According to r2SCAN, the (001) surface of SrMo2Si2C (P4/mmm) (remark: on (001), next to Si) has a r2SCAN energy of H2 fragments coadsorbed on neighboring sites of -1.31 eV.

According to HSE06, LiMgGeSe3 (P-31m) has a calculated minimum direct band gap of 2.61 eV and a calculated Eg (with SOC) of 2.56 eV.

At the PBEsol level, orthorhombic Mo7C6 (#44) shows a calculated band gap of 0.00 eV.

At the r2SCAN level, monoclinic MgAlF5 (#15) shows a volume of 11.2 A^3/atom.

According to r2SCAN, tetragonal MoPt8 (#139) has a volume of 15.2 A^3/atom.

At the r2SCAN level, a monoclinic ordered PtGe0.5Si0.5(011) slab (#11) shows a specific surface energy of 1.04 J/m².

At the r2SCAN level, a trigonal ScZrCoAl3(11-22) slab (#164) shows a specific surface energy of 1.80 J/m².

According to r2SCAN, a rhombohedral TiSnO3(0001) slab (#148) has an E_vac − E_VBM of 5.14 eV.

At the r2SCAN level, tetragonal Nb2VO3 (#123) shows a calculated density of 6.64 g/cc, an energy relative to competing phases of 39 meV/atom, a cohesive energy per atom of 6.54 eV per atom and a D(EF) of 0.41 per eV per atom.

According to r²SCAN+rVV10, a low-temperature phase MnBi(21-30) slab (#194) has a work function Φ of 4.26 eV.

At the r²SCAN+U level, tetragonal Zn2Fe7O12 (#141) shows an E_f of -1.68 eV per atom.

At the r²SCAN+rVV10 level, tetragonal ZrTaS (#129) shows a modulus of rigidity of 69 GPa and an E-modulus of 175 GPa.

According to r2SCAN, triclinic Cd2C2O3SI4 (#1) has a calculated density of 3.78 g/cc, an energy relative to competing phases of 50 meV/atom and a cohesive energy per atom of 3.65 eV per atom.

At the r2SCAN level, tetragonal CoPt8 (#139) shows a modulus of rigidity of 87 GPa and an E-modulus of 235 GPa.

At the r²SCAN+rVV10 level, the (001) surface of BaLa2GeSe2 (Pmma) shows a work function Φ of 2.17 eV.

At the r2SCAN level, tetragonal YZr2N3 (#129) shows a K0 of 223 GPa.